First-principles data

clean Ru(0001), surface Ru atom (bonded to 9 Ru, and to N of the adsorbate; 0.1 Å above the adsorbate-free surface's top heavy atom; one of 2 alike) beside intact adsorbed Ti(NMe2)4, coverage 0.99 per nm² by RPBE ΔSCF on r2SCAN+rVV10 geometries (remark: its lab check passed, but had no case like this) -> Ru 3d5/2 XPS peak position on a Fermi-referenced binding-energy scale calibrated with one measured line 279.83 eV, binding energy offset of the ruthenium 3d5/2 photoemission peak from the substrate's own peak -0.17 eV